When As on O's site in monoclinic ZrO2 (space group P21/c) (on the O site with 3 Zr neighbours at a mean 2.09 Å, net spin 1 μB at charge +6 and 0 μB at charge +5, in a metastable form at charge +5) is calculated with HISS (remark: it has rearranged away from the named sites; one charge is never the lowest (negative U); an unsure charge correction; such values missed their lab check), the vertical optical emission energy, conduction band to defect, charge +6 before capture is 2.85 eV and the vertical photoionization energy for electron emission from charge state +5 is 6.04 eV. We ran DD-r2SCAN on Ca incorporated on the Hf sublattice complexed with a missing O atom in monoclinic HfO2 (at the O site with 3 Hf neighbors (average distance 2.08 Å), spin moment 0 μB in the +2 charge state and 1 μB in the +1 charge state, with the +2 charge state in a metastable structure) (remark: may be a broken-symmetry spin state; one charge is never the lowest (negative U); such values missed their lab check) and found that its vertical optical emission energy, conduction band to defect, charge +2 before capture is 4.46 eV. We ran DD-r2SCAN on a single vacancy complexed with a H interstitial defect in diamond (C) (spin magnetic moments of 1 and 2 μB in charge states 0 and -1, respectively) (remark: may be a broken-symmetry spin state; such values missed their lab check) and found that its vertical optical emission energy, conduction band to defect, charge 0 before capture is 2.88 eV, its vertical photoionization energy for electron emission from charge state -1 is 3.12 eV, its classical (Franck-Condon) emission energy for radiative hole capture at charge -1 is 2.47 eV and its vertical photoionization energy for hole emission from charge state 0 is 2.71 eV. When Cd at a substitutional site in c-Si (spin magnetic moments of 1 and 0 μB in charge states -1 and -2, respectively) is calculated with HSE (remark: such energies were too low in their lab check), the vertical optical emission energy, conduction band to defect, charge -1 before capture is 0.19 eV, the vertical photoionization energy for electron emission from charge state -2 is 0.45 eV, the classical (Franck-Condon) emission energy for radiative hole capture at charge -2 is 0.69 eV and the vertical photoionization energy for hole emission from charge state -1 is 0.95 eV. When F incorporated on the As sublattice in zincblende GaAs (spin magnetic moments of 1 and 0 μB in charge states +1 and 0, respectively) is calculated with HSE (remark: one charge is never the lowest (negative U); it has rearranged away from the named sites; such energies were too low in their lab check), the vertical optical emission energy, conduction band to defect, charge +1 before capture is 0.21 eV and the vertical photoionization energy for hole emission from charge state +1 is 1.14 eV. When Sb on La's site in hexagonal La2O3 (space group P-3m1) (net spin 1 μB at charge -1 and 0 μB at charge -2, in a metastable form at charge -1) is calculated with r²SCAN (remark: one charge is never the lowest (negative U); the host also self-traps holes; such energies were too low in their lab check), the classical (Franck-Condon) emission energy for radiative hole capture at charge -2 is 1.66 eV and the vertical photoionization energy for hole emission from charge state -1 is 4.03 eV. When Si incorporated on the Al sublattice complexed with a missing N atom in w-AlN (spin magnetic moments of 0 and 1 μB in charge states +2 and +1, respectively) is calculated with r²SCAN (remark: the pair isn't bound at some charges; such energies were too low in their lab check), the vertical optical emission energy, conduction band to defect, charge +2 before capture is 1.48 eV, the vertical photoionization energy for electron emission from charge state +1 is 3.24 eV, the classical (Franck-Condon) emission energy for radiative hole capture at charge +1 is 1.67 eV and the vertical photoionization energy for hole emission from charge state +2 is 3.43 eV. When a missing N atom in c-BN (spin magnetic moments of 0 and 1 μB in charge states +3 and +2, respectively) is calculated with DD-r2SCAN (remark: such values missed their lab check), the vertical optical emission energy, conduction band to defect, charge +3 before capture is 4.86 eV and the vertical photoionization energy for hole emission from charge state +3 is 1.82 eV. When a vacancy of Ca in CaF2 (space group Fm-3m) (net spin 1 μB at charge -1 and 0 μB at charge -2) is calculated with DD-r2SCAN (remark: such values missed their lab check), the vertical optical emission energy, conduction band to defect, charge -1 before capture is 4.71 eV, the vertical photoionization energy for electron emission from charge state -2 is 11.44 eV, the classical (Franck-Condon) emission energy for radiative hole capture at charge -2 is 1.32 eV and the vertical photoionization energy for hole emission from charge state -1 is 8.05 eV. When N incorporated on the O sublattice complexed with a H interstitial defect in InGaZnO4 (space group No. 10) (ordered-cation cell, O site, neighbours 2 Ga + 2 Zn, d_avg = 2.03 Å, M = 1 μB (q = +3), M = 0 μB (q = +2), metastable at q = +2) is calculated with HISS (remark: one charge is never the lowest (negative U); the pair isn't bound at some charges; such values missed their lab check), the vertical optical emission energy, conduction band to defect, charge +3 before capture is 0.82 eV, the vertical photoionization energy for electron emission from charge state +2 is 3.98 eV, the classical (Franck-Condon) emission energy for radiative hole capture at charge +2 is 0.06 eV and the vertical photoionization energy for hole emission from charge state +3 is 3.22 eV. We ran HISS on C on O's site next to interstitial H in HfZrO4 (space group Pc) (on the O site with 2 Hf + 1 Zr neighbours at a mean 2.11 Å, net spin 1 μB at charge 0 and 0 μB at charge -1, in a metastable form at charge -1) (remark: one charge is never the lowest (negative U); the host also self-traps holes; such values missed their lab check) and found that its classical (Franck-Condon) emission energy for radiative hole capture at charge -1 is 2.27 eV and its vertical photoionization energy for hole emission from charge state 0 is 4.67 eV. We ran HISS on As incorporated on the Si sublattice complexed with a missing Si atom in 4H-SiC (Si_k–Si_k site pair, M(q = -1) = 2 μ_B, M(q = -2) = 1 μ_B) (remark: the spin is unsure; such values missed their lab check) and found that its vertical optical emission energy, conduction band to defect, charge -1 before capture is 0.56 eV, its vertical photoionization energy for electron emission from charge state -2 is 1.44 eV, its classical (Franck-Condon) emission energy for radiative hole capture at charge -2 is 2.24 eV and its vertical photoionization energy for hole emission from charge state -1 is 3.12 eV. When Hg incorporated on the Al sublattice in alpha-Al2O3 (space group No. 167) (spin magnetic moments of 1 and 0 μB in charge states 0 and -1, respectively) is calculated with HSE (remark: such energies were too low in their lab check), the vertical optical emission energy, conduction band to defect, charge 0 before capture is 5.02 eV, the vertical photoionization energy for electron emission from charge state -1 is 7.35 eV, the classical (Franck-Condon) emission energy for radiative hole capture at charge -1 is 0.76 eV and the vertical photoionization energy for hole emission from charge state 0 is 3.10 eV. When Li incorporated on the Ga sublattice complexed with a missing O atom in beta-Ga2O3 (CN(Ga site) = 6 O at 2.00 Å on average, CN(O site) = 3 Ga at 1.87 Å on average, total moment 1 μ_B in the -1 charge state and 0 μ_B in the -2 charge state, using the metastable structure of the -1 charge state) is calculated with HISS (remark: one charge is never the lowest (negative U); the host also self-traps holes; such values missed their lab check), the classical (Franck-Condon) emission energy for radiative hole capture at charge -2 is 1.81 eV and the vertical photoionization energy for hole emission from charge state -1 is 4.88 eV. When N incorporated on the O sublattice in rhombohedral LaAlO3 (spin magnetic moments of 1 and 0 μB in charge states 0 and -1, respectively) is calculated with r²SCAN (remark: such energies were too low in their lab check), the vertical optical emission energy, conduction band to defect, charge 0 before capture is 2.13 eV, the vertical photoionization energy for electron emission from charge state -1 is 4.03 eV, the classical (Franck-Condon) emission energy for radiative hole capture at charge -1 is 0.36 eV and the vertical photoionization energy for hole emission from charge state 0 is 2.26 eV. When S incorporated on the O sublattice complexed with Zr incorporated on the Si sublattice in α-quartz SiO2 (space group No. 154) (M_tot = 1 μ_B at q = +3, M_tot = 0 μ_B at q = +2, metastable state at q = +3) is calculated with r²SCAN (remark: it has rearranged away from the named sites; an unsure charge correction; one charge would lose its carrier to a band; such energies were too low in their lab check), the vertical optical emission energy, conduction band to defect, charge +3 before capture is 5.90 eV and the vertical photoionization energy for hole emission from charge state +3 is 0.70 eV. We ran DD-r2SCAN on Hg on Ge's site in rutile GeO2 (space group P42/mnm) (net spin 1 μB at charge +1 and 2 μB at charge 0) (remark: such values missed their lab check) and found that its vertical optical emission energy, conduction band to defect, charge +1 before capture is 3.05 eV, its vertical photoionization energy for electron emission from charge state 0 is 4.96 eV and its vertical photoionization energy for hole emission from charge state +1 is 1.95 eV. We ran r²SCAN on Pt on Ga's site in zinc-blende GaP (space group F-43m) (net spin 1 μB at charge 0 and 0 μB at charge -1) (remark: the spin is unsure; a lower electronic state was found; such energies were too low in their lab check) and found that its vertical optical emission energy, conduction band to defect, charge 0 before capture is 0.95 eV, its vertical photoionization energy for electron emission from charge state -1 is 1.29 eV, its classical (Franck-Condon) emission energy for radiative hole capture at charge -1 is 0.56 eV and its vertical photoionization energy for hole emission from charge state 0 is 0.90 eV. We ran HISS on an In-on-P antisite in zincblende InP (spin magnetic moments of 0 and 1 μB in charge states +4 and +3, respectively) (remark: one charge is never the lowest (negative U); such values missed their lab check) and found that its vertical optical emission energy, conduction band to defect, charge +4 before capture is 0.71 eV and its vertical photoionization energy for hole emission from charge state +4 is 1.02 eV. When vanadium incorporated on the Mg sublattice in MgO (space group No. 225) (spin magnetic moments of 0 and 1 μB in charge states +3 and +2, respectively) is calculated with HISS (remark: such values missed their lab check), the vertical optical emission energy, conduction band to defect, charge +3 before capture is 6.13 eV and the vertical photoionization energy for hole emission from charge state +3 is 1.68 eV. We ran HSE on Li incorporated on the Ga sublattice complexed with a Be interstitial defect in alpha-GaN (spin magnetic moments of 1 and 0 μB in charge states +1 and 0, respectively) (remark: it has rearranged away from the named sites; the same atoms are lower as another defect; such energies were too low in their lab check) and found that its vertical optical emission energy, conduction band to defect, charge +1 before capture is 2.29 eV and its vertical photoionization energy for hole emission from charge state +1 is 0.93 eV. When Al incorporated on the Si sublattice complexed with C incorporated on the Si sublattice in beta-Si3N4 (space group No. 176) (spin magnetic moments of 2 and 1 μB in charge states +1 and 0, respectively) is calculated with HISS (remark: the same atoms are lower as another defect; a lower electronic state was found; such values missed their lab check), the vertical optical emission energy, conduction band to defect, charge +1 before capture is 5.13 eV and the vertical photoionization energy for hole emission from charge state +1 is 1.50 eV. We ran HSE on a missing Zr atom in zircon (ZrSiO4) (spin magnetic moments of 1 and 0 μB in charge states +1 and 0, respectively) (remark: such energies were too low in their lab check) and found that its vertical optical emission energy, conduction band to defect, charge +1 before capture is 3.84 eV and its vertical photoionization energy for hole emission from charge state +1 is 2.62 eV. When a H interstitial defect complexed with a native O interstitial in bixbyite In2O3 (space group No. 206) (M_tot = 1 μ_B at q = +2, M_tot = 0 μ_B at q = +1, metastable state at q = +2) is calculated with HSE (remark: the pair isn't bound at some charges; such energies were too low in their lab check), the vertical optical emission energy, conduction band to defect, charge +2 before capture is 0.76 eV.